Calculated properties

Formula & Space group & System & Functional & Work function [eV] \\
\hline
CSi$_3$ & R3m & (11$\bar{2}$0) slab, 8.3 Å thick layer & PBEsol & 4.69 \\
Zr3CN & R-3 & (0001) surface, 15.8 Å film & PBE & 4.12 \\